First-principles data

hybrid DFT (HSE06) run on an N dangling bond (backed by two Ga and one Al) with added H near the interface of SiO2 on the polar faces of Al0.25Ga0.75N, 1.1 Å into the Al0.25Ga0.75N from interface 2, the N face, (000-1), of Al0.25Ga0.75N against SiO2 (remark: one site in one model) finished: net spin moment of the cell at charge 0 = 0.00 Bohr magnetons
hybrid DFT (HSE06) run on an O vacancy near the interface of amorphous SiO2 on amorphous InGaZnO4 (model 2), 2.9 Å into the amorphous SiO2 from interface 1, at a site bonded to 2 Si (remark: one site in one model) finished: net spin moment of the cell at charge +2 = 0.00 Bohr magnetons, shortest Si-Si distance across the vacancy in charge state +2 = 5.62 Å
hybrid DFT (HSE06) run on Os substituting for W in free-standing monolayer 2H-WS2 (remark: such sites, shapes and spins missed their lab check) finished: total spin magnetization for charge state 0 = 0.0 Bohr magnetons, distance from Os to the nearest S atom, charge state q = 0 = 2.31 Å, Bader charge of Os for the defect in charge state 0 = 0.59 e, total spin magnetization for charge state -1 = 1 Bohr magnetons, distance from Os to the nearest S atom, charge state q = -1 = 2.33 Å, Bader charge of Os for the defect in charge state -1 = 0.62 e
hybrid DFT (HSE06) run on single oxygen vacancy with an added NH unit near the amorphous Al2O3/amorphous InGaZnO4 heterointerface, d_int = 0.6 Å (in a-Al2O3, from interface #1) (remark: one site in one model; the passivant doesn't stay bonded at the defect) finished: net spin moment of the cell at charge 0 = 0.00 Bohr magnetons
hybrid DFT (HSE06) run on interstitial H near the interface of SiO2 on Si0.75Ge0.25(001) strained to Si, 5.4 Å into the amorphous SiO2 from interface 1, bonded to 1 O at charge +1, bonded to 1 Si at charge -1 (remark: one site in one model) finished: net spin moment of the cell at charge +1 = 0.00 Bohr magnetons, nearest-neighbour distance of the H atom (H–O), q = +1 = 0.972 Å, intrinsic atomic orbital (IAO) partial charge of H in charge state +1 = 0.45 e
hybrid DFT (HSE06) run on near-interface oxygen vacancy at SiO2/4H-SiC(1-100), a-SiO2 side, 5.5 Å from interface 2, site with 2 Si nearest neighbors (remark: one site in one model) finished: net spin moment of the cell at charge +2 = 0.00 Bohr magnetons, shortest Si-Si distance across the vacancy in charge state +2 = 4.39 Å
hybrid DFT (HSE06) run on free-standing 2H-MoS2 monolayer with an B interstitial inside the layer (remark: the same atoms are lower as another defect; such sites, shapes and spins missed their lab check) finished: total spin magnetization for charge state +1 = 0.0 Bohr magnetons, distance from B to the nearest S atom, charge state q = +1 = 1.72 Å, Bader charge of B for the defect in charge state +1 = 0.93 e, total spin magnetization for charge state 0 = 1 Bohr magnetons, distance from B to the nearest S atom, charge state q = 0 = 1.73 Å, Bader charge of B for the defect in charge state 0 = 1.06 e
hybrid DFT (HSE06) run on Cu adatom on freestanding monolayer 1T-PtSe2 (remark: such sites, shapes and spins missed their lab check) finished: total spin magnetization for charge state +1 = 0.0 Bohr magnetons, distance from Cu to the nearest Se atom, charge state q = +1 = 2.46 Å, out-of-plane height of Cu above the monolayer's outer atomic plane in the +1 charge state = 1.29 Å, Bader charge of Cu for the defect in charge state +1 = 0.50 e, total spin magnetization for charge state 0 = 1 Bohr magnetons, distance from Cu to the nearest Se atom, charge state q = 0 = 2.30 Å
hybrid DFT (HSE06) run on free-standing h-BN monolayer with an Cl adatom (remark: such sites, shapes and spins missed their lab check) finished: total spin magnetization for charge state +1 = 0.0 Bohr magnetons, distance from Cl to the nearest N atom, charge state q = +1 = 1.78 Å, Bader charge of Cl for the defect in charge state +1 = 0.10 e, total spin magnetization for charge state 0 = 1 Bohr magnetons, distance from Cl to the nearest N atom, charge state q = 0 = 2.54 Å, Bader charge of Cl for the defect in charge state 0 = -0.27 e
hybrid DFT (HSE06) run on an O vacancy near the interface of orthorhombic Hf0.5Zr0.5O2(100) on amorphous SiO2, 4.5 Å into the orthorhombic Hf0.5Zr0.5O2 from interface 1, at a site bonded to 2 Hf + 1 Zr (remark: one site in one model) finished: net spin moment of the cell at charge +2 = 0.00 Bohr magnetons, shortest Zr-Hf distance across the vacancy in charge state +2 = 3.85 Å
hybrid DFT (HSE06) run on N_S point defect in 1L Janus MoSSe (2H), free-standing (remark: such sites, shapes and spins missed their lab check) finished: total spin magnetization for charge state -1 = 0.0 Bohr magnetons, distance from N to the nearest Mo atom, charge state q = -1 = 1.99 Å, Bader charge of N for the defect in charge state -1 = -1.19 e
hybrid DFT (HSE06) run on P on S's site in free-standing monolayer WSSe (Janus 2H) (remark: such sites, shapes and spins missed their lab check) finished: total spin magnetization for charge state +1 = 0.0 Bohr magnetons, distance from P to the nearest W atom, charge state q = +1 = 2.34 Å, Bader charge of P for the defect in charge state +1 = -0.49 e, total spin magnetization for charge state 0 = 1 Bohr magnetons, distance from P to the nearest W atom, charge state q = 0 = 2.38 Å, Bader charge of P for the defect in charge state 0 = -0.51 e
hybrid DFT (HSE06) run on N vacancy with added O near the interface of SiO2 on the polar faces of GaN, 1.3 Å deep in GaN, interface 1, Ga-face (0001) GaN/SiO2 (remark: one site in one model) finished: net spin moment of the cell at charge +1 = 0.00 Bohr magnetons, nearest-neighbour distance of the O atom (O–Ga), q = +1 = 2 Å, intrinsic atomic orbital (IAO) partial charge of O in charge state +1 = -0.71 e
HSE06+D3(BJ) run on O vacancy near the interface of amorphous HfO2 on one-layer WS2, a-HfO2 side, 6.1 Å from interface 1, site with 3 Hf nearest neighbors (remark: one site in one model) finished: net spin moment of the cell at charge +1 = 1 Bohr magnetons, shortest Hf-Hf distance across the vacancy in charge state +1 = 3.74 Å, maximum on-site spin moment from Hirshfeld partitioning, on Hf, charge state +1 = 0.34 Bohr magnetons
hybrid DFT (HSE06) run on interface-adjacent H interstitial in the Al2O3/GaN(0001) heterostructure, in GaN, 5.1 Å from interface 2 on its N face (000-1) facing Al2O3, relaxed with 1 N bond(s) at charge +1 and 3 Ga bond(s) at charge -1 (remark: one site in one model) finished: net spin moment of the cell at charge 0 = 1 Bohr magnetons, intrinsic atomic orbital (IAO) partial charge of H in charge state 0 = 0.05 e, maximum on-site spin moment from Hirshfeld partitioning, on H, charge state 0 = 0.35 Bohr magnetons
hybrid DFT (HSE06) run on Al adatom on freestanding monolayer 1T-HfS2 (remark: a carrier spreads over the cell; such sites, shapes and spins missed their lab check) finished: total spin magnetization for charge state 0 = 1 Bohr magnetons, distance from Al to the nearest S atom, charge state q = 0 = 2.64 Å, out-of-plane height of Al above the monolayer's outer atomic plane in the 0 charge state = 1.70 Å, Bader charge of Al for the defect in charge state 0 = 0.97 e
hybrid DFT (HSE06) run on an N vacancy near the interface of SiO2 on Si3N4, 3.1 Å into the amorphous Si3N4 from interface 1, at a site bonded to 3 Si (remark: one site in one model) finished: net spin moment of the cell at charge 0 = 1 Bohr magnetons, shortest Si-Si distance across the vacancy in charge state 0 = 2.81 Å, maximum on-site spin moment from Hirshfeld partitioning, on Si, charge state 0 = 0.54 Bohr magnetons
hybrid DFT (HSE06) run on an In vacancy with added H near the interface of amorphous HfO2 on amorphous In2O3, 3.0 Å into the amorphous In2O3 from interface 1 (remark: one site in one model) finished: net spin moment of the cell at charge +1 = 1 Bohr magnetons, nearest-neighbour distance of the H atom (H–O), q = +1 = 0.976 Å, intrinsic atomic orbital (IAO) partial charge of H in charge state +1 = 0.38 e, maximum on-site spin moment from Hirshfeld partitioning, on O, charge state +1 = 0.55 Bohr magnetons
rev-vdW-DF2 on r2SCAN+rVV10 geometries run on one B atom on free-standing monolayer h-BN with a divacancy, at the maximum of the minimum-energy path through the sheet (remark: changing places with one of the sheet's atoms may be far easier) finished: total magnetic moment = 1 Bohr magnetons
hybrid DFT (HSE06) run on H interstitial close to the Ge(001)/GeO2 interface, amorphous GeO2 layer, 3.7 Å away from interface 1, bonded to 1 oxygen atom(s) when the charge is +1 and 1 when it is -1 (remark: one site in one model; the H stays a proton, with its electrons on the stack's own atoms) finished: net spin moment of the cell at charge -1 = 0.00 Bohr magnetons, nearest-neighbour distance of the H atom (H–O), q = -1 = 0.969 Å, intrinsic atomic orbital (IAO) partial charge of H in charge state -1 = 0.38 e
hybrid DFT (HSE06) run on dangling bond on a silicon atom with two Si and one O nearest neighbors, in the vicinity of the interface of the Si(001)/SiO2/Hf0.5Zr0.5O2 stack, 0.6 Å beneath the top (001) surface of Si in contact with SiO2, interface 1 (remark: one site in one model) finished: net spin moment of the cell at charge +1 = 0.00 Bohr magnetons, nearest-neighbour distance of the Si atom (Si–O), q = +1 = 1.606 Å, intrinsic atomic orbital (IAO) partial charge of Si in charge state +1 = 0.85 e
hybrid DFT (HSE06) run on a Si vacancy near the interface of pseudomorphic Si0.5Ge0.5 on Si(001), 7.7 Å into the Si0.5Ge0.5 from interface 1, at a site bonded to 2 Ge + 2 Si (remark: one site in one model) finished: net spin moment of the cell at charge -2 = 0.00 Bohr magnetons, shortest Si-Ge distance across the vacancy in charge state -2 = 2.91 Å
RPBE-D3(0) on r2SCAN+rVV10 geometries run on one sulfur atom on free-standing single-layer hexagonal BN containing a single nitrogen vacancy, at the saddle point for crossing the sheet, with one of the relaxed defect's two inequivalent sides defined as upper finished: total magnetic moment = 1 Bohr magnetons
hybrid DFT (HSE06) run on W_Ga-H complex near the a-Al2O3/a-InGa3Zn2O8 interface, d_int = 6.3 Å (in a-InGa3Zn2O8, from interface #1) (remark: one site in one model) finished: net spin moment of the cell at charge +4 = 0.00 Bohr magnetons